Computed values

Within rev-vdW-DF2, ordered SnS₀.₂₅Se₀.₇₅ [Pm, monoclinic] is found to have an average volume per atom of 26.7 Å3/atom.
ordered W₀.₅Mo₀.₅O₃ [P2₁/m, monoclinic] was studied in PBEsol, where its unit-cell edge length a equals 3.963 Å, its b-axis lattice constant equals 5.302 Å, its unit-cell parameter c equals 10.61 Å, its crystal density equals 5.597 g/cm3, its mean nearest-neighbor separation equals 1.818 Å and its lattice angle β of the conventional cell equals 90.01 deg.
Within PET-OMAD-S (machine-learned potential), HfSnS₄ (hafnium tin sulfide) [Imma, orthorhombic] (remark: without LO-TO splitting) is found to have a top zone-centre optical mode of 328 cm⁻¹.
Within LDA, GeZr2TiO8 [Pmm2] (on the lattice of HfZr2TiO8) is found to have a mean nearest-neighbor separation of 1.948 Å and a mean distance d_avg of the 8 nearest atoms from the Ge site of 2.192 Å.
ordered Ba₀.₅Ca₀.₅VO₃ [P4/mmm, tetragonal] (spins alternating (001) planes) was studied in PBE, where its computed E_gap equals 0.00 eV.
Within r2SCAN, TaMo₅N₆ (tantalum molybdenum nitride) [Cm, monoclinic] (remark: doubtful: it includes the strain energy of another functional's geometry) is found to have a formation energy from the elements of -0.56 eV atom⁻¹.
Hf₂Ag intermetallic [Cmmm, orthorhombic] was studied in PBE, where its average volume per atom equals 20.5 Å3/atom.
Within PBEsol, BaSrNb2O6 [P4/mmm] (on the lattice of BaSrPb2O6) is found to have a density of states within about 0.2 eV of the Fermi energy of 0.298 states/eV per atom.